Mo1 S8 Sn3 [R$\bar{3}$m] | DFT-LDA | DOS near E$_{F}$ (about ±0.4 eV): 0.510 states/eV per atom
ZrVTe3S5 [P1] | TPSS (remark: doubtful: it includes the strain energy of another functional's geometry) | heat of formation: -0.51 eV per atom